{"formula": "Ni_Ti defect at a depth of 2.8 Å in Si/Ti-terminated C54-TiSi2(131)", "case": "unit cell with a < b < c", "xc": "r2SCAN+rVV10 on rescaled rev-vdW-DF2 geometries", "remark": "the same calculation in rev-vdW-DF2 missed its lab check on pure metals", "substitution energy relative to bulk Ti and ferromagnetic bulk Ni [eV]": 2.14, "solute segregation energy (zero at the corresponding site 4.6 Å deep, negative where this site is more stable) [eV]": 0.19}
{"formula": "zinc-blende GaAs", "sg": "F-43m", "case": "As on Ga's site next to Cu on Ga's site, charge 0, atom: As with 4 As at 2.49 to 2.50 Å, part of the defect", "xc": "r2SCAN ΔSCF", "remark": "such values missed their lab check; one k-point can split like atoms by about 0.3 eV; less sure, as charge may have moved towards the hole", "As 3d XPS chemical shift relative to the defect-free host [eV]": 1.74, "final-state term of the As 3d CLS (referenced to the defect-free bulk) [eV]": -0.27}
{"formula": "rearranged form of amorphous SiO2 with F, after adsorbing 4.1 HF per nm²", "case": "removal of one surface atom as SiF4(g), 1.45 nm² cell", "xc": "HSE06//r2SCAN+rVV10", "remark": "not checked against measurements; a rebuilt layer, which a real surface needn't reach; an upper bound; one patch of a glass that a learned potential made", "energy cost of removal at the easiest site found, with any ligands abstracted from the surface [eV]": 1.52}
{"formula": "bare Ge(100), with buckled dimers (p(2×2))", "case": "C atom (bonded to H, 2 C and Pt) of intact adsorbed Pt(MeCp)Me3, coverage 0.78 per nm²", "xc": "r2SCAN ΔSCF on r2SCAN+rVV10 geometries", "remark": "its lab check passed, but had no case like this; partly dissociated, with a bond stretched by over 18%; at best metastable, as a reacted form is lower; less sure, as electrons probably drifted into a level that the hole pulls down", "C 1s binding energy (referenced to the vacuum level of the adsorbate-free surface, calibrated to one measured line) [eV]": 289.13}
{"formula": "oxygen vacancy (V_O) in the vicinity of the SiO2/Ge(001) interface", "case": "distance to interface 2 = 5.3 Å, in a-SiO2, Si coordination number 2", "xc": "HSE", "remark": "one site in one model; one charge is only metastable; this method missed its lab check; includes rebonding", "mass-weighted structural difference between the equilibrium geometries in charge states +2 and 0 [amu^½ Å]": 10.9}
{"formula": "alpha-alumina", "case": "Hf-vacancy pair (Hf_Al–V_O), charge -1, spin 1, about C1 symmetry, nucleus: Al with 5 O at 1.88 to 2.02 Å, 3.02 Å from the atom with the most spin", "xc": "HSE", "remark": "the ground state is unsure; the isotropic part lacks core polarization", "isotropic hyperfine parameter a for ²⁷Al [MHz]": 67.0, "b(²⁷Al) = (A∥ − A_iso)/2 [MHz]": 3.97}
{"formula": "amorphous In-Ga-Zn oxide (In:Ga:Zn = 5:1:6)", "case": "O atom (bonded to 4 Zn; 2.90 Å from the defect) at an O vacancy with one H 3.7 Å away (charge -1; as H on metal; the missing O was bonded to 2 In and 2 Zn; the metals nearest to the vacant site are Zn at 1.8 Å, In at 2.0 Å, Zn at 2.3 Å, In at 2.7 Å and In at 3.4 Å)", "xc": "LAK on r2SCAN geometries", "remark": "such values missed their lab check; a learned potential made the glass; it may ionize in a larger cell; metals trap two of the electrons, and in HSE06 such forms are almost never as stable as charge +1; the sign means little, as η is near 1", "NQCC C_Q for ¹⁷O [MHz]": 2.30}
{"formula": "Ca/Nb co-substituted Pca2₁ ZrO2 (Ca on 6.25% of cation sites, Nb on 12.5% of cation sites)", "case": "zero external stress, single Zr26Nb4Ca2O64 SQS cell, concerted ferroelectric switching via tetragonal geometry", "xc": "DFT-LDA", "remark": "the same calculation in r2SCAN+rVV10 missed its lab check; real films switch at far lower fields", "intrinsic coercive field from the maximum slope of the switching path, forward [MV/cm]": 8.8, "intrinsic coercive field from max. dE/dP along the path, backward switching [MV/cm]": 11.6}
{"formula": "the reaction SiH3Cl* → SiH3* + Cl* on Co/Si-terminated CoSi(100) precovered with 1.3 iPr-amd per nm²", "case": "1.56 nm² cell, iPr-amd: N,N'-diisopropylacetamidinate", "xc": "harmonic transition-state theory on rev-vdW-DF2", "remark": "this method missed its lab check on clean surfaces' barriers; the barrier may be too high, as the path starts above the reactants' lowest state", "log10 of the reverse reaction rate per site in s⁻¹ at unit coverages and 300 °C": 5.3, "log10 of the reactive sticking coefficient at 300 °C, neglecting site blocking by the layer": 0.0}
{"formula": "O vacancy with added S near the amorphous HfO2/amorphous SiO2 interface", "case": "in the amorphous HfO2, 0.3 Å away from interface 1", "xc": "HSE", "remark": "one site in one model; the passivant doesn't stay bonded at the defect; this method missed its lab check", "a_iso (33S, atom with the most spin, q = +5) [MHz]": 29.9}
{"formula": "lutetium-doped HfO2 in the polar Pca2_1 phase, Lu on 6.25% of cation sites with compensating V_O on 1.56% of O sites", "case": "in-plane lattice fixed to the polar phase's (111) plane at +2% biaxial strain, most stable orientation of this phase, one Hf30Lu2O63 special quasirandom structure", "xc": "r2SCAN+rVV10", "remark": "not checked against measurements", "shortest axis of the pseudocubic unit cell [Å]": 5.071, "middle pseudocubic lattice parameter [Å]": 5.103, "maximum pseudocubic lattice parameter [Å]": 5.281}
{"formula": "HfZrO4", "sg": "Pc", "case": "N on O's site next to Si on Hf's site, polar orthorhombic phase, Hf and Zr in alternate (001) planes, charge +2, spin 1/2, on the O site with 2 Hf and 2 Zr at a mean 2.19 Å, about C1 symmetry, nucleus: O with 1 Si at 1.64 Å, 1 Hf at 2.16 Å and 1 Zr at 2.41 Å, 2.54 Å from the atom with the most spin", "xc": "r2SCAN on HSE06 geometries", "remark": "in a test radical the isotropic part was over 25% off the all-electron value", "Fermi contact hyperfine coupling a_iso of ¹⁷O [MHz]": -5.62, "¹⁷O anisotropic HFCC A_aniso (A∥ = A_iso + 2A_aniso) [MHz]": -3.36}
{"formula": "rocksalt magnesium oxide", "case": "Fe interstitial (Fe_i), +3 charge state with 5 unpaired e⁻", "xc": "r²SCAN", "onsite force constant Φii of the iron atom along any direction [eV/Å²]": 32.6}
{"formula": "short-circuited TiN(111)/Hf0.5Zr0.5O2(001)/TiN(111) capacitor with a polar Pca2_1 film and Ti-terminated electrodes", "case": "8 cation planes thick, ordered alloy, rock-salt TiN strained to fit the film, abrupt single-domain model, polarization counted from cubic fluorite, polarized from bottom to top, with one added O atom between cation planes 5 and 6 from the bottom, one per 79 Å², neutral cell", "xc": "LDA on r2SCAN+rVV10 geometries", "remark": "not checked against measurements; the added atom left the layer that it was put in; the film became distorted at an interface", "formation energy of the added O, relative to O2 at 0 K, uncorrected [eV]": -4.74}
{"formula": "amorphous multicomponent oxide with In, Ga and Zn cations in a mole ratio of 3:1:1", "case": "O atom (neighbours Ga at 1.89 Å (which has 4 O), Zn at 2.03 Å (4 O), In at 2.23 Å (5 O), In at 2.39 Å (6 O)), defect-free, melt-quenched sample 5, broadened by 1 eV, energy scale aligned to the experimental peak of ZnO", "xc": "r2SCAN with half a core hole", "remark": "not checked against measurements; a learned potential made the glass", "O K-edge XAS peak cross-section (1st of 3 peaks) [Mb]": 0.94, "maximum cross-section σ_max of O K-edge absorption peak 2 of 3 [Mb]": 0.93, "O K-edge absorption cross section at the 3rd of 3 peaks [Mb]": 0.72}
{"formula": "gas-phase dissociation Nb(O)H(OiPr)2 → NbH(OiPr)2 + O", "xc": "B2GP-PLYP-D3(BJ)//ωB97X-D3(BJ)", "remark": "not checked against measurements", "bond cleavage energy at 0 K [eV]": 7.84}
{"formula": "La on Si's site with added H near the interface of nitrided SiO2 on the polar faces of 4H-SiC", "case": "2.9 Å inside 4H-SiC at interface 1 with nitrided SiO2 (Si face, (0001))", "xc": "r²SCAN", "remark": "one site in one model; not checked against measurements", "passivation energy (negative if exothermic) relative to molecular H2, for EF at the 4H-SiC mid-gap [eV]": 0.82}
{"formula": "unsupported GaN(110) film (NaCl structure, Fm-3m, 9 cation layers)", "case": "nothing adsorbed on either face", "xc": "HSE06 on r2SCAN+rVV10 geometries", "remark": "not checked against measurements", "parent-phase energy above bulk wurtzite (P63mc) [meV per cation]": 967.8}
{"formula": "V adatom on a free-standing 1T-TiS2 monolayer with a nearest-neighbour S divacancy across the layer, one vacancy in the top and one in the bottom face", "xc": "HSE06+rVV10 on r2SCAN+rVV10 geometries", "remark": "not checked against measurements; the empty opening is metastable; assumes that the spin changes freely", "through-plane migration barrier across the sheet from the landing site [eV]": 1.11}
{"formula": "gaseous Fe(CO)3(PH3)", "case": "name: tricarbonyl(phosphine)iron", "xc": "binary-encounter-Bethe (BEB) theory on Hartree-Fock orbitals with an ωB97M-V threshold", "remark": "not checked against measurements; a ground state's spin is unsure", "total ionisation cross section σ_ion for 8 eV electrons [Å²]": 0.161, "total ionisation cross section σ_ion for 10 eV electrons [Å²]": 0.561, "total ionisation cross section σ_ion for 12 eV electrons [Å²]": 0.956, "total ionisation cross section σ_ion for 15 eV electrons [Å²]": 1.68}
{"formula": "C", "sg": "Fd-3m", "case": "Ag on C's site, net spin 1 μB at charge +2 and 2 μB at charge +1", "xc": "HSE", "remark": "the spin is unsure; the carrier changes its orbital on the way; such barriers missed their lab check, and real ones can be far lower", "hole capture barrier from Marcus theory (initial charge state +1) [eV]": 0.07}
{"formula": "interstitial H in amorphous In-Sn oxide (In:Sn = 9:1)", "xc": "HISS", "remark": "a learned potential made the glass; not checked against measurements; some of its traps are shallow in r2SCAN, and may ionise in a larger cell", "between-site standard deviation of EOH − E_hydride (charge state -1, OH adjacent to two trapped electrons) [eV]": 0.79}
{"formula": "O dangling bond with a single Si backbond near the SiO2/Si-strained Si0.5Ge0.5(001) interface", "case": "5.3 Å into the amorphous SiO2 from interface 1, total charge 0, reaction: O-H + H′2 → O-H′ + HH′", "xc": "r2SCAN+rVV10", "remark": "one path at one site in one model; the reactants have a lower arrangement; the same calculation in HSE06 missed its lab check", "Ea (forward) [eV]": 2.74}
{"formula": "adsorbed PCl3 on a bare monoclinic HfO2 (-111) surface", "case": "non-dissociative adsorption, θ = 0.76 nm⁻²", "xc": "HSE06-D3//r2SCAN+rVV10", "remark": "not checked against measurements; at best metastable, as a reacted form is lower in r2SCAN+rVV10", "ΔE_ads (negative means binding) [eV]": -1.26}
{"formula": "vacancy on the Si site near the Al2O3-on-4H-SiC(0001) interface", "case": "Al2O3 on carbon-face (000-1) 4H-SiC, site in the SiC 4.0 Å away from interface 2, with 4 nearest-neighbour C", "xc": "HSE", "remark": "one site in one model; a metastable level; the defect moves or rebonds away from this site; this method missed its lab check; includes rebonding", "vertical +2 → +1 trap level referenced to the VBM of 4H-SiC [eV]": 1.76, "Franck-Condon relaxation energy in charge state +1 after the vertical transition from +2 [eV]": 0.40, "vertical +1 → +2 trap level referenced to the VBM of 4H-SiC [eV]": 0.87, "Franck-Condon relaxation energy in charge state +2 after the vertical transition from +1 [eV]": 0.49, "mass-weighted structural difference between the equilibrium geometries in charge states +2 and +1 [amu^½ Å]": 2.6}
{"formula": "purple plague", "sg": "#225", "xc": "r²SCAN", "ΔEf [eV atom⁻¹]": -0.48, "observed": "formation enthalpy -30.2 kcal/mol, or -0.437 eV/atom (298 K)"}
{"formula": "reactant complex of the gas-phase abstraction Cu(Me-amd) + Cl → Cu(CH3NC(CH3)NCH2) + HCl", "case": "doublet; Me-amd: N,N'-dimethylacetamidinate", "xc": "PW6B95-D3(BJ)//ωB97X-D3(BJ)", "remark": "not checked against measurements", "enthalpy minus the summed enthalpies of the isolated reactants, all at 298 K [kJ mol⁻¹]": -329.2}
{"formula": "monoclinic ZrO2", "sg": "P21/c", "case": "Se on O's site, on the O site with 3 Zr neighbours at a mean 2.09 Å, net spin 0 μB at charge +4 and 1 μB at charge +3, in a metastable form at charge +4", "xc": "HSE", "remark": "it has rearranged away from the named sites; one charge is never the lowest (negative U); such barriers missed their lab check, and real ones can be far lower", "classical electron capture barrier at charge +4 from the configuration coordinate diagram [eV]": 1.33, "Eb (Marcus), electron capture, q = +4 [eV]": 0.25}
{"formula": "shorted capacitor of polar (Pca21) Hf0.5Zr0.5O2 (001) on Ti-ended TiN(111) and under Pd(111)", "case": "8 cation planes thick, ordered alloy, rock-salt TiN and fcc Pd strained to fit the film, abrupt single-domain model, polarization counted from cubic fluorite, at the bottom electrode", "xc": "RPBE on r2SCAN+rVV10 geometries", "remark": "the same calculation in r2SCAN+rVV10 missed its lab check; the top electrode is strained by up to 5.4%; includes any change in the interface's bonding", "ΔΦB for electrons (P away from electrode − P toward electrode) [eV]": 0.72}
{"formula": "amorphous InGaZnO4 with 6.9 OH per nm²", "case": "band of the O-H stretch of hydrogen-bonded OH bonded to Sn (one mode per cell) at the reacting site after the step O-SnMe3* + H2O → O-SnMe2(OH)* + CH4 (earlier: SnMe4 binds at O-H and loses Me as CH4), 1.2 nm² cell", "xc": "rev-vdW-DF2", "remark": "such values missed their lab check in r2SCAN+rVV10; one small patch, and a learned potential made the glass; the product may have lower forms", "vibrational frequency in the harmonic approximation [cm-1]": 3242}
{"formula": "4H-silicon carbide", "case": "Si-F pair (Si_C–F_i), quasi-cubic (k) C site, total magnetic moment 1 μB for q = +2 and 0 μB for q = +1, metastable configuration for q = +1", "xc": "HSE", "remark": "one charge is never the lowest (negative U); such energies were too low in their lab check", "vertical emission energy for radiative capture of an electron by the defect in charge state +2 [eV]": 2.04, "E_opt (vertical), hole photoionization to the valence band from charge +2 [eV]": 1.10}
{"formula": "the reaction H2O* + F* → HF* + OH* on Rh(111) precovered with 11.9 F per nm²", "case": "1.01 nm² cell", "xc": "RPBE//rev-vdW-DF2", "remark": "the barrier may be too low, as DFT didn't follow the whole path", "ΔE‡ from the separately adsorbed reactants [eV]": 0.74}